Calculated properties

monoclinic SrP₂ (space group #14), neutral phosphorus vacancy, Wyckoff position 4e at (0.29, 0.63, 0.93), P-rich limit; r2SCAN meta-GGA; formation energy before geometry optimization: 1.66 eV; total moment difference (final − initial): 1 μB